- monoclinic Ca3LaFe4O12 (Cm): r²SCAN calculated density 5.10 g/cc, formation energy with respect to competing phases -2 meV atom⁻¹, cohesive energy per atom 5.55 eV atom⁻¹, N(EF) 0.09 per eV per atom
- BaMg7Cd2 (P6/mmm): r²SCAN net magnetization 0.00 μ_B/atom